Simulation summary

r2SCAN+rVV10 run on CdZnSe2 (space group I-42d) finished: cell volume per atom = 25 Å3/atom
r2SCAN+rVV10 run on In3GeO6 (space group Ia-3) finished: ρ = 6.86 g/cc, ΔE vs. competing phases = 148 meV atom⁻¹, E_coh per atom = 4.63 eV per atom, total DOS at the Fermi energy = 0.09 per eV per atom
r2SCAN, intrinsic part, bands filled at 300 K run on Ru2IrZnSi2 (space group P-3m1) finished: r²SCAN intrinsic SHC for a spin current polarized along its flow direction = 17 ħ/e S/cm, r2SCAN SHC = -12 ħ/e S/cm
LDA run on YTiGe (space group I4/mmm) finished: K_0 = 96 GPa
r2SCAN run on GaAsO4 (space group Cmmm) finished: total magnetic moment per atom = 0.0 μB/atom
Boltzmann equation in PET-MAD, on a structure that the potential relaxed and DFT didn't run on LaAsO4 (space group I4_1/amd), temperature: 300 finished: relative weight of the Wigner coherence term in κ_lat at room temperature (BTE with an ML interatomic potential) = 3.71 %, proportion of heat-carrying phonon scattering due to 4-phonon interactions at room temperature (Peierls-Boltzmann equation, machine-learning force field) = 6.4 %, cutoff MFP giving half of the total lattice thermal conductivity at room temperature by the BTE with a machine-learned force field = 33.6 nm, 300 K lattice thermal conductivity (LTC) along a from the Peierls–Boltzmann equation using a machine-learned potential = 7.31 W/m-K, κ_lat along the b axis at room temperature from the phonon Boltzmann equation with a machine-learned potential = 7.31 W/m-K, κ_L along c at room temperature (MLIP-BTE) = 12.33 W/m-K
phonons alone in r2SCAN, at 300 K run on Ba2Cu3 (space group R-3m), spin-orbit: if heavy finished: phonon contribution to the electrical resistivity at room temperature = 28.16 μΩ·cm, electron mean free path λ at room temperature (r2SCAN, with any SOC correction) = 10.0 nm
r2SCAN run on (101) Cd5OS4 surface (space group I-4m2) finished: surface energy per unit area = 0.6 J/m2
r2SCAN run on HfAu2 (space group P6222) finished: ρ = 17.03 g/cc, ΔE vs. competing phases = 19 meV atom⁻¹, E_coh per atom = 4.98 eV per atom, total DOS at the Fermi energy = 0.19 per eV per atom
r2SCAN+U run on Sr6YFe(BO3)6 (space group R-3) (remark: without scattering by spins) finished: lattice thermal conductivity along the a axis at room temperature from the Boltzmann transport equation with r2SCAN+U = 1.85 W/m-K, r2SCAN+U phonon thermal conductivity in the b direction at room temperature from the Boltzmann transport equation = 1.85 W/m-K, κ_L along c at room temperature (r2SCAN+U, phonon BTE) = 2.12 W/m-K, r2SCAN+U Boltzmann-transport lattice thermal conductivity κ_l along the highest-κ direction at room temperature = 2.12 W/m-K, orientation-averaged κ_ph at room temperature with all elements monoisotopic (Boltzmann transport, r2SCAN with a Hubbard U correction) = 1.95 W/m-K
r2SCAN run on TaO(AsO4) (space group P4/n) finished: rigidity modulus = 66 GPa, elastic modulus (E) = 154 GPa
r2SCAN run on (11-20) GaAl3As4 surface (space group R3m) finished: IP = 5.5 eV
Meep, on r2SCAN with the gap of HSE06 run on MgHf2CoNi2Sb3 (space group Cm) finished: wire-grid extinction ratio (ER) at λ = 365 nm = 48.6 dB, wire-grid polarizer transmittance at 365 nm = 60 %
HSE06 with spin-orbit coupling where it matters, at 300 K run on TaRhGe (space group F-43m) finished: m*_DOS,e (HSE06) = 0.70 m₀
HSE06 run on Cs3CdGaO4 (space group P2_12_12_1) finished: total magnetic moment per atom = 0.0 μB/atom
r2SCAN run on AlV4Se8 (space group F-43m) finished: cell volume per atom = 21 Å3/atom